Simulation summary

Formula & Space group & System & Functional & Electron density-of-states effective mass (HSE06) [m0] \\
\hline
Cd3I5Cl & P31m & - & HSE06 with spin-orbit coupling where it matters, at 300 K & 1.84 \\
CuAu-ordered GaAlAs2 & P-4m2 & - & HSE06 with spin-orbit coupling where it matters, at 300 K & 0.29 \\
PtGeIrAsS2 & Pc & carriers: electrons & HSE06 with spin-orbit coupling where it matters, at 300 K & 0.80 \\
HgSe & Pnma & carriers: electrons & HSE06 with spin-orbit coupling where it matters, at 300 K & 0.96 \\